Calculations on the complex of two magnesium atoms replacing two copper atoms in Cu (space group Fm-3m, #225) (108-site cell, d_pair = 4.39 Å, site-to-site distance 4.37 Å, 2 host neighbors in common) with r2SCAN (remark: this method missed its lab check on indium's pairs in Cu and Ag) yield a pair binding energy (positive when binding is favorable) of 0.004 eV. Calculations on O_i–O_i in hexagonal La2O3 (space group P-3m1, #164) (charge -1, spin 1/2, about C1 symmetry, nucleus: La with 8 O at 2.34 to 2.87 Å, 2.71 Å from the atom with the most spin) with DD-PBE0 on HSE06 geometries (remark: this charge is never the stable one) yield a site spin magnetisation (Voronoi-cell integration) of -0.005 electrons.